Q: What does DFT-r2SCAN give for LaAu2GaGe (I4mm)?
A: The formation energy is -0.71 eV/atom.

Q: What does DFT-PBE give for Ba2SbI (No. 166)?
A: The average volume per atom is 46.8 A^3/atom.

Q: What does r²SCANh give for LiCuMgS2 (P3m1)?
A: The calculated bandgap energy is 2.74 eV.

Q: What does DFT-r2SCAN give for Cs2AgF6 (No. 139)?
A: The average voltage vs. Li down to 1.5 V is 4.64 V, the gravimetric Li capacity (1.5 V lower cut-off) is 220 mAh/g and the volume change on Li uptake down to 1.5 V is 3 %.

Task: estimate the DFT-r2SCAN result for Cs4Ni2O5 (No. 12).
Answer: average volume per atom 24.2 A^3/atom

Q: What does r²SCAN+rVV10 give for Cs3Co2I9 (No. 194) (spin-paired calculation)?
A: The formation energy is -0.87 eV/atom.

Task: estimate the DFT-HSE06 result for strontium metavanadate (No. 64).
Answer: calculated min. direct gap 4.64 eV

Q: What does DFT-r2SCAN give for Li7Mn4N8 (No. 156)?
A: The crystallographic density Dx is 3.94 g cm⁻³, the energy relative to competing phases is 43 meV per atom, the atomisation energy per atom is 3.85 eV/atom and the DOS at EF is 0.27 per eV per atom.

Task: estimate the DFT-r2SCAN result for NaV2HO2 (No. 164).
Answer: magnetic moment 0.00 Bohr magnetons per atom

Task: estimate the PBEsol+DMFT at 600 K, paramagnetic result for manganese(III) oxide (No. 12) (double counting: following, kelvin: 600).
Answer: PM-phase electronic gap within DMFT 1.4 eV, largest long-lived local moment along one axis in paramagnetic DMFT 3.9 μ_B and largest equal-time local moment along one axis in DMFT 3.96 μ_B
In experiments on Mn2O3 (ζ, perovskite, P-1), the band gap is 0.45 eV (direct).

Task: estimate the r²SCANh result for AlSbTe (No. 119).
Answer: formation energy -0.30 eV/atom

Q: What does DFT-r2SCAN give for Rb2OsO4 (No. 193)?
A: The magnetic moment is 0.00 Bohr magnetons per atom.

Task: estimate the DFT-HSE06 result for GeICl2 (C2/m).
Answer: calculated bandgap energy 3.13 eV

Task: estimate the DFT-r2SCAN result for Tl3SeF (Cmcm).
Answer: average volume per atom 27.4 A^3/atom

Q: What does r²SCAN+rVV10 give for MgSn2O5 (No. 8)?
A: The formation energy is -2.05 eV/atom.

Task: estimate the DFT-r2SCAN result for Ta3Co2 (No. 127).
Answer: magnetic moment 0.00 Bohr magnetons per atom

Task: estimate the r²SCAN+rVV10 result for RbNa3Pd2C4 (No. 11).
Answer: modulus of rigidity (G) 19.3 GPa and Young's modulus (Y) 50.8 GPa

Task: estimate the PBEsol+U+V (U and V by linear response) result for (H3O)CoBr3 (No. 161) (element: Co).
Answer: highest PBEsol+U+V on-site magnetic moment 2.67 μ_B

Q: What does GW (G0W0 from r²SCAN) give for potassium metatitanate (No. 63)?
A: The calculated bandgap energy is 6.17 eV.

Task: estimate the DFT-HSE06 result for CsTlHfO3 (No. 11).
Answer: formation energy -2.26 eV/atom

Task: estimate the DFT-r2SCAN result for Sr2Be2RuO7 (No. 113).
Answer: formation energy -2.29 eV/atom

Q: What does DFT-r2SCAN give for Ta2ReRu (No. 225)?
A: The crystallographic density Dx is 16.91 g cm⁻³, the atomisation energy per atom is 7.88 eV/atom and the DOS at EF is 0.64 per eV per atom.

Task: estimate the DFT-r2SCAN result for Cr3GaN (P-4m2).
Answer: magnetic moment 0.00 Bohr magnetons per atom

Task: estimate the r²SCAN+D4 result for oxygen (No. 63) (spin-paired calculation).
Answer: formation energy 0.96 eV/atom

Task: estimate the DFT-r2SCAN result for RbAlF3 (No. 225).
Answer: calculated bandgap energy 3.95 eV

Q: What does DFT-r2SCAN give for CsTm(SO4)2 (No. 164)?
A: The crystallographic density Dx is 3.78 g cm⁻³ and the energy relative to competing phases is -27 meV per atom.

Q: What does r²SCAN+rVV10 give for Si16Sb8As30Te9 (P-3)?
A: The crystallographic density Dx is 4.78 g cm⁻³ and the energy relative to competing phases is 38 meV per atom.

Q: What does DFT-r2SCAN give for ScCoGa (Pnma)?
A: The maximum atomic magnetic moment μ_max is 1.25 μ_B, the magnetization is 0.00 T, the magnitude of the spin polarisation of the Fermi-level density of states is 0.0 % and the ferromagnetic stabilization energy relative to the lowest competing magnetic order is -54 meV per magnetic atom.

Q: What does r²SCAN+rVV10 with independent particles and HSE06's gap give for BaCu2ThSe4 (No. 12) (gap: HSE06, wavelength: 589, thickness: 500)?
A: The polarization anisotropy of the absorption onset is 0.28 eV, the linear absorption coefficient at a wavelength of 589 nm is 1.67 per μm, the theoretical maximum solar cell efficiency for a film 500 nm thick is 14.7 % and the high-frequency dielectric constant ε∞ in the independent-particle approximation is 6.95.

Task: estimate the DFT-HSE06 result for BaAuP (No. 194).
Answer: average volume per atom 25.6 A^3/atom

Q: What does r²SCAN+U give for YCrF6 (No. 225)?
A: The formation energy is -3.73 eV/atom.

Q: What does DFT-r2SCAN give for Ce3In (No. 221)?
A: The crystallographic density Dx is 7.57 g cm⁻³, the energy relative to competing phases is -37 meV per atom, the atomisation energy per atom is 3.92 eV/atom and the DOS at EF is 1.91 per eV per atom.